Simulation summary

The reaction Si-O + NH3 → Si-NH2 + H-O of one molecule with one Si-O bond in a-SiO2 (normal density, bond-switching model) (at one 1.64 Å bond picked for a low product, with the attacked Si bonded to 4 O, and the leaving O to 2 Si at an angle of 143° to the bond, in the product) was studied in r2SCAN+rVV10 (remark: the glass is a bond-switching model), where its Si···O separation of the attacked centre and the leaving atom equals 3.35 Å, its r(Si_attacked–N_molecule) equals 1.72 Å, its separation of the migrating hydrogen from the molecule-derived nitrogen equals 1.77 Å and its separation between the departing oxygen and the hydrogen being transferred equals 0.99 Å.